PBE run on In3GaP4 (R3m), on the lattice of In3GaAs4 finished: mean distance to the closest neighbouring atom = 2.600 Å, avg. NN distance at the P site (4 neighbors) = 2.636 Å
PBE run on hafnium monosilicide (Pnma), constrained to the TiSi lattice finished: mean distance to the closest neighbouring atom = 2.473 Å, avg. NN distance at the Hf site (7 neighbors) = 2.631 Å
PBEsol run on Pd2PtNi5 (P4/mmm), constrained to the Mn2PtNi5 lattice finished: mean distance to the closest neighbouring atom = 2.492 Å, avg. NN distance at the Pd site (12 neighbors) = 2.532 Å
PBEsol run on ordered Ni3Ga0.5Al0.5 (P4/mmm), biaxially strained by +2% in the (001) plane, cell otherwise fixed finished: mean distance to the closest neighbouring atom = 2.516 Å, smallest first-neighbour distance of aluminum = 2.515 Å, maximum first-shell Al–neighbour separation r_max = 2.541 Å
PBE run on ZrPdAuIn (P4mm), constrained to the ZrNiAuIn lattice finished: mean distance to the closest neighbouring atom = 2.848 Å, avg. NN distance at the Pd site (9 neighbors) = 2.883 Å
rev-vdW-DF2 run on Sn2ZnSe3 (I4/mmm), constrained to the Pb2ZnSe3 lattice finished: mean distance to the closest neighbouring atom = 2.639 Å, avg. NN distance at the Sn site (6 neighbors) = 3.052 Å
PBE run on CsGeClI2 (Pmmm), constrained to the CsSnClI2 lattice finished: mean distance to the closest neighbouring atom = 3.202 Å, avg. NN distance at the Ge site (2 neighbors) = 2.766 Å
PBE run on PbGeS2Se2, free-standing 2D crystal, +1.6% in-plane biaxial strain finished: mean distance to the closest neighbouring atom = 2.575 Å, distance between the outermost atomic planes = 3.310 Å, smallest first-neighbour distance of selenium = 2.587 Å, maximum first-shell Se–neighbour separation r_max = 2.830 Å